DFT results

When K4CaI6 (potassium calcium iodide) (space group No. 167) is calculated with r²SCAN+rVV10, the volume is 41.5 Å³ per atom.
When RbLiSe (rubidium lithium selenide) (space group No. 129) is calculated with r²SCAN+rVV10, the bulk modulus is 26 GPa.
We ran r2SCAN on AgHg2InS4 (silver mercury indium sulfide) (space group No. 121) and found that its bulk modulus is 59 GPa.
When the Ti-Nb compound Ti5Nb (space group No. 8) is calculated with r2SCAN, the formation energy is 0.05 eV per atom.
We ran r2SCAN on the (010) surface of HgZn7In8P8S8 (space group P1) and found that its surface energy is 0.67 J/m².
We ran r²SCAN+rVV10 on antiperovskite Sc3SnC and found that its density is 4.80 g/cm³, its energy above competing phases is -126 meV/atom, its cohesive energy is 5.69 eV/atom and its states at Fermi level is 0.50 per eV per atom.
We ran r²SCAN+rVV10 on CsZnInSe3 (cesium zinc indium selenide) (space group No. 63) and found that its density is 5.32 g/cm³, its energy above competing phases is 50 meV/atom and its cohesive energy is 3.20 eV/atom.
We ran DD-r²SCANH with spin-orbit coupling on ordered MgSe0.75S0.25 (space group No. 160) and found that its excess of the least direct gap over the band gap by DD-r2SCANH is 0.00 eV.
We ran r2SCAN on K2NiF4-type La2CoO4 and found that its bulk modulus is 157 GPa.
When Y2O2(O2) (space group No. 12) is calculated with HSE06 with spin-orbit coupling where it matters, over all directions, the mean electron effective mass is 1.14 electron masses.
When Ag2CdSiSeS3 (space group Cm) is calculated with evGW0 from r²SCAN, the least direct gap by evGW0 is 2.29 eV.
When the (012) face of Ti3H2 (titanium hydride) (space group No. 71) is calculated with r2SCAN, the surface energy is 1.83 J/m².
When ZnAlSbTe (space group No. 156) is calculated with r²SCAN+rVV10, the density is 4.94 g/cm³, the energy above competing phases is 12 meV/atom and the cohesive energy is 3.04 eV/atom.
We ran r²SCAN+D4 on SbAsTe3 (space group Pnma) and found that its shear modulus is 9 GPa and its Young's modulus is 25 GPa.
We ran the study of adsorption in HSE06 (starting from r²SCAN's structures) on the (010) face of BaNb2O4 (barium niobium oxide) (space group No. 57) (remark: at this coverage) and found that its adsorption energy of H by HSE06 is 0.25 eV.
When the (011) surface of OsPt3Si4 (space group Pm) is calculated with RPBE, the adsorption energy of H by RPBE is -0.741 eV, the adsorption energy of CO by RPBE is -1.32 eV and the adsorption energy of H less that of CO by RPBE is 0.58 eV.
When the Ta-Nb-Re compound Ta3Nb2Re (space group No. 65) is calculated with r²SCAN+rVV10, the volume is 17.1 Å³ per atom.
We ran HSEsol on Cd8Si8Sb15Te (space group No. 5) and found that its formation energy is 0.04 eV per atom.
We ran r2SCAN on the (11-21) face of Y-Rh compound YRh5 (space group No. 191) and found that its surface energy is 1.92 J/m².
We ran r²SCANh on Mg26HgSe27 (magnesium mercury selenide) (space group No. 225) and found that its net magnetic moment is 0.00 μB per atom.
We ran r²SCAN+rVV10 on famatinite-type In0.75Ga0.25As and found that its formation energy is -0.37 eV per atom.
When Mg4VO5 (magnesium vanadium oxide) (space group No. 87) is calculated with HSE06, the theoretical least direct gap is 3.30 eV.
When Ca2Ni3O8 (space group C2/m) is calculated with HSE06, the theoretical band gap is 2.47 eV.
We ran r2SCAN on a (10-11)-oriented hexagonal TaSi2 surface and found that its work function is 4.66 eV. Experimentally, TaSi2 (P6222) has a work function of 4.71 eV (298 K).